Calculated properties

Ag3(CO3)2 (P-1)
functional: r²SCAN+rVV10
volume per atom: 12.6 A^3/atom

ordered LaSe0.8S0.2 (I4/mmm)
functional: r²SCAN+rVV10
elastic shear modulus: 35.5 GPa
elastic modulus: 92.5 GPa
Poisson's ratio (μ): 0.30
density: 6.29 g/cm3
inverse volume compressibility: 77.7 GPa
AU: 3.5

Li2CuO2 (Immm)
functional: HSE06 hybrid DFT
calculated minimum direct band gap: 3.95 eV

BaBiO2Cl (Cmcm)
functional: r2SCAN meta-GGA
energy separation ΔE to the next valence band: 0.41 eV